ordered K0.5Li0.5Te (Pnma) was studied in r2SCAN+rVV10, where its quadrupole coupling size (Li) equals 0.037 MHz and its highest NQR line (Li) equals 0.019 MHz.
Within r2SCAN, Cu2Cr3HfSe8 (R-3m) is found to have a quadrupole coupling size (Cr) of 4.17 MHz, a highest NQR line (Cr) of 2.09 MHz, a field gradient Vzz (Hf) of 3.01 ×10²¹ V/m², a field gradient's asymmetry (Hf) of 0.00, a quadrupole coupling size (Hf) of 245 MHz and a highest NQR line (Hf) of 52.6 MHz.
NaCuTe (P4/nmm) was studied in r2SCAN, where its quadrupole coupling size (Cu) equals 2.15 MHz, its highest NQR line (Cu) equals 1.07 MHz, its field gradient Vzz (Te) equals 2.92 ×10²¹ V/m² and its field gradient's asymmetry (Te) equals 0.00.
Within r2SCAN, Mg4In (I4/m) is found to have a quadrupole coupling size (In) of 46.8 MHz and a highest NQR line (In) of 7.80 MHz.